Calculated properties

formula, space group, theory, mixing energy relative to In₄P₃As and Al₄P₃As in the Amm2 structure [meV/atom]
ordered Al₀.₇₅In₀.₂₅P₀.₇₅As₀.₂₅, Amm2, GGA-PBEsol, 19.55
Al2In2P3As, Amm2, revTPSS, 13.29